{"compound": "surface step cyclo[CH(SiI)CHCHCHCH]* → (Cp)* + SiI* on the Si-terminated C54-TiSi2(111) surface", "method": "harmonic transition-state theory on RPBE//rev-vdW-DF2", "remark": "the surface itself rearranges", "log10 k_b (s⁻¹ per site, unit coverages) at 300 °C": 7.8}